DFT results

* HfSeCl₂ (R3m, No. 160): HSE06 ρ 6.756 g/cm³, mean nearest-neighbour (NN) spacing 2.707 Å, unit-cell edge length a 4.520 Å, c-axis length 13.68 Å, mean Cl-site bond distance (CN = 6) 2.786 Å
* BaCaZn4As4 (Cmmm): HSE06+BSE median optical transition energy 3.617 eV
* titanium cobalt palladium silicide (Ti₂CoPd₂Si₄) (P3̄m1, No. 164): WC (remark: doubtful: it includes the strain energy of another functional's geometry) E_form -0.49 eV/atom
* lanthanum platinum germanide (LaPtGe₂) (Cmcm, No. 63), +3.6% [010] uniaxial strain, lateral dimensions fixed: SevenNet-l3i5 (machine-learned potential) strain energy 11.54 meV/atom, uniaxial stress (tension positive) 4.627 GPa